HSE06+D3(BJ) run on HfH2S2 [C2/m, No. 12] (remark: doubtful: the cell may not be fully relaxed) finished: maximum zone-centre phonon frequency ω_max of the modelled cell = 4289 cm-1
hybrid DFT (HSE06) run on In2Al4As3PSb2 [C2, No. 5] finished: maximum zone-centre phonon frequency ω_max of the modelled cell = 381.0 cm-1, mixing energy relative to InAl2P2Sb and InAl2As2Sb in the Imm2 structure = 0.243 meV per atom
DFT (r2SCAN) run on LaYO3 [R-3] finished: maximum zone-centre phonon frequency ω_max of the modelled cell = 554.3 cm-1
DFT-PBEsol run on BeHg3Te4 [I-42m, No. 121] finished: maximum zone-centre phonon frequency ω_max of the modelled cell = 426.4 cm-1
PET-MAD-S 1.6 (machine-learned potential) run on ordered InP0.5Sb0.5 [C2/m, No. 12] finished: maximum zone-centre phonon frequency ω_max of the modelled cell = 224.8 cm-1
r2SCAN+D3(BJ)-ATM run on Na2ThBr3Cl3 [P31m, No. 157] finished: maximum zone-centre phonon frequency ω_max of the modelled cell = 267.2 cm-1, mixing energy relative to Na2ThBr6 and Na2ThCl6 in the P-31m structure = 0.965 meV per atom
DFT (r2SCAN) run on zinc-blende boron arsenide finished: maximum zone-centre phonon frequency ω_max of the modelled cell = 739.1 cm-1
PET-OMat-S (machine-learned potential) run on Cd2SnSe2Te [C2/m] finished: maximum zone-centre phonon frequency ω_max of the modelled cell = 140.5 cm-1
DFT (r2SCAN) run on Lu3InC6N12 [R3, No. 146] finished: maximum zone-centre phonon frequency ω_max of the modelled cell = 2270 cm-1, mixing energy relative to Lu2C3N6 and In2C3N6 in the R-3c structure = 4.700 meV per atom
DFT (r2SCAN) run on MgBe2SeS2 [Cc, No. 9] finished: maximum zone-centre phonon frequency ω_max of the modelled cell = 551.8 cm-1, mixing energy relative to MgBe2Se3 and MgBe2S3 in the Cc structure = 3.554 meV per atom
DFT (r2SCAN) run on La2S2Se [Immm, No. 71] finished: maximum zone-centre phonon frequency ω_max of the modelled cell = 288.3 cm-1
r2SCAN+D3(BJ) run on NaLiH6PtO6 [P3] finished: maximum zone-centre phonon frequency ω_max of the modelled cell = 3578 cm-1, mixing energy relative to Li2H6PtO6 and Na2H6PtO6 in the P-3 structure = 11.47 meV per atom
hybrid DFT (HSE06) run on Mg4CdZnO6 [Pm] finished: maximum zone-centre phonon frequency ω_max of the modelled cell = 690.7 cm-1, mixing energy relative to Mg5ZnO6 and Cd5ZnO6 in the P-4m2 structure = 11.27 meV per atom
DFT (r2SCAN) run on ordered K0.5Rb0.5AgO2 [Amm2, No. 38] finished: maximum zone-centre phonon frequency ω_max of the modelled cell = 595.4 cm-1, mixing energy relative to RbAgO2 and KAgO2 in the Cmcm structure = 5.970 meV per atom
DFT (r2SCAN) run on NiIn2 [Fm-3m, No. 225] finished: maximum zone-centre phonon frequency ω_max of the modelled cell = 197.6 cm-1
MACE-MPA-0 (machine-learned potential) run on Pb2Sn2Se2STe [Pmmm] finished: maximum zone-centre phonon frequency ω_max of the modelled cell = 160.2 cm-1
DFT-PBEsol run on ordered Sr0.5Ca0.5TiO3 [Imm2, No. 44] finished: maximum zone-centre phonon frequency ω_max of the modelled cell = 814.7 cm-1
DFT (r2SCAN) run on K2MnF2Cl4 [I4/mmm] finished: maximum zone-centre phonon frequency ω_max of the modelled cell = 646.0 cm-1, maximum atom-resolved spin moment = 2.664 μ_B
r2SCAN+D3(BJ) run on GaBiS [C2/m] finished: maximum zone-centre phonon frequency ω_max of the modelled cell = 308.9 cm-1
hybrid DFT (HSE06) run on Ir2P2TeS [P21] finished: maximum zone-centre phonon frequency ω_max of the modelled cell = 440.2 cm-1, mixing energy relative to IrPTe and IrPS in the P213 structure = 96.01 meV per atom
PBEsol+D4 run on GaBN2 [P-4m2, No. 115] finished: maximum zone-centre phonon frequency ω_max of the modelled cell = 943.0 cm-1
DFT (r2SCAN) run on CdO [F-43m] finished: maximum zone-centre phonon frequency ω_max of the modelled cell = 469.3 cm-1
SevenNet-0 (machine-learned potential) run on Fe3Ni3SbAs2 [P-62m] (remark: not the ground state) finished: maximum zone-centre phonon frequency ω_max of the modelled cell = 271.4 cm-1
rVV10 run on CoNiF2Br2 [Pm, No. 6] finished: maximum zone-centre phonon frequency ω_max of the modelled cell = 355.3 cm-1, maximum atom-resolved spin moment = 2.521 μ_B, mixing energy relative to CoFBr and NiFBr in the P21/m structure = 6.853 meV per atom
PET-OMat-S (machine-learned potential) run on Ti3Mn3Ir2RhSn3 [Imm2] finished: maximum zone-centre phonon frequency ω_max of the modelled cell = 274.1 cm-1, mixing energy relative to TiMnRhSn and TiMnIrSn in the F-43m structure = -0.476 meV per atom
MACE-MPA-0 (machine-learned potential) run on LaNi2Si2 [I4/mmm] finished: maximum zone-centre phonon frequency ω_max of the modelled cell = 303.5 cm-1
DFT (r2SCAN) run on In3P2Sb [Cm, No. 8] finished: maximum zone-centre phonon frequency ω_max of the modelled cell = 320.7 cm-1
DFT-PBEsol run on aluminum finished: maximum zone-centre phonon frequency ω_max of the modelled cell = 324.1 cm-1
PET-OMat-S (machine-learned potential) run on ordered AgSe0.25S0.75 [Pm, No. 6] finished: maximum zone-centre phonon frequency ω_max of the modelled cell = 290.5 cm-1
DFT-PBEsol run on SiGe2S6 [Fdd2, No. 43] finished: maximum zone-centre phonon frequency ω_max of the modelled cell = 537.5 cm-1, mixing energy relative to GeS2 and SiS2 in the Fdd2 structure = 1.752 meV per atom
SevenNet-0 (machine-learned potential) run on CuSnSb [F-43m, No. 216] finished: maximum zone-centre phonon frequency ω_max of the modelled cell = 100.8 cm-1
hybrid DFT (HSE06) run on YScSb2O8 [I-4m2] finished: maximum zone-centre phonon frequency ω_max of the modelled cell = 866.1 cm-1